Computed values

* IrO2(100) with a SrTiO3(110) (distorted by relaxation) overlayer: r²SCAN+rVV10 (remark: this method missed its lab check) optical permittivity ε_opt of the film material (bulk crystal, along the film normal) 5.65